Calculated properties

Within scalar-relativistic r²SCAN, an isolated system of one neutral arsenic atom and one neutral platinum atom (lowest state identified, spin-unrestricted SCF) is found to have an expectation value of S² (0.35 Å apart) of 0.85, an expectation value of S² (0.4 Å apart) of 0.77, an expectation value of S² (0.45 Å apart) of 0.77, an expectation value of S² (0.5 Å apart) of 0.76, an expectation value of S² (0.6 Å apart) of 0.76 and an expectation value of S² (0.7 Å apart) of 0.76.

An S atom (in C2H5S; bonded to C, and to 2 La of the surface; accepting an H bond from O) of the adsorbed product of the step OH* + EtSH → SEt* + H2O on hydroxylated h-La$_2$O$_3$(0001) with 10.0 OH nm⁻² (at a coverage of 0.83/nm²) was studied in HSE06 ΔSCF on r²SCAN+rVV10 geometries (remark: not checked against measurements; one of several forms of this termination; the surface is metastable, as it has a lower form; the product may have lower forms; a little less sure, as it converged slowly), where its core-level S 2p3/2 binding-energy shift (relative to S bonded to H and C in gaseous EtSH) equals -4.15 eV.

Within r²SCAN + one-dimensional multiphonon theory with HSE06 coupling, the H$_{\mathrm{i}}$–B$_{\mathrm{Si}}$ center in α-quartz SiO$_2$ (total magnetic moment 1 μB for q = -1 and 0 μB for q = -2) (remark: one charge is never the lowest (negative U); it has rearranged away from the named sites; the pair isn't bound at some charges; one vibration describes it poorly; the repulsion is overstated; depends on where the coupling is taken; such values missed their lab check badly, and real capture can be far faster) is found to have a direct multiphonon capture cross-section at 300 K (electron capture at charge -1) of 9.2e-20 cm².

Within r²SCAN-D4//PBE0-D3(BJ), the gas-phase reaction SiMe2Cl2 → SiMeCl2 + Me is found to have a bond dissociation enthalpy at 298 K of 359.8 kJ/mol.

Within r²SCAN, an In atom (bonded to 6 O; 3.35 Å from the defect) at an O vacancy holding one H (charge -1; as H on metal; the missing O was bonded to 2 Ga and 1 Zn; nearest metals Zn at 1.9 Å, Ga at 2.0 Å, Ga at 2.7 Å, Ga at 3.2 Å and In at 3.4 Å) in amorphous In-Ga-Zn-O (In:Ga:Zn = 1:3:2) (remark: not checked against measurements; a learned potential made the glass; metals trap two of the electrons, and in HSE06 such forms are almost never as stable as charge +1; without the cell's charged background, about 0.2 eV higher per unit of positive charge; with the core hole its sign may differ) is found to have an initial-state In 1s binding-energy shift (relative to its element's mean in the defect-free film) of -0.67 eV and an initial-state In 1s binding-energy shift (relative to the same atom without the defect) of -0.07 eV.

An O atom (bonded to 2 In, 1 Ga and 1 Zn; 3.63 Å from the defect) at an O vacancy (charge +2; the missing O was bonded to 3 In and 1 Zn; nearest metals In at 2.2 Å, In at 2.4 Å, Zn at 2.5 Å, In at 2.5 Å and Zn at 3.1 Å) in glassy InGaZnO$_4$ was studied in r²SCAN (remark: not checked against measurements; a learned potential made the glass; without the cell's charged background, about 0.2 eV higher per unit of positive charge; with the core hole its sign may differ), where its initial-state O 1s binding-energy shift (relative to its element's mean in the defect-free film) equals 0.42 eV and its initial-state O 1s binding-energy shift (relative to the same atom without the defect) equals 0.19 eV.

Within PBE0-D3(BJ), the gas-phase reaction Pb(NEt2)2 → Pb(NEt2) + NEt2 (remark: not checked against measurements) is found to have a bond dissociation enthalpy at 298 K of 171.9 kJ/mol and a reaction entropy at 298 K and 1 bar of 196 J/(mol K).

Within rev-vdW-DF2, an ordered monolayer of the alkyne C20H38 (Si-H* + R-C≡CH → Si-CH=CHR*, R = octadecyl) on H/Si(100)-(2×1) (1 H on each dimer atom) (3.38 molecules per square nanometre, with 2 in the computational cell) (remark: this kind of calculation missed its lab check; such tilts were far too large) is found to have a mean tilt of the tails from the surface normal of 56 degrees.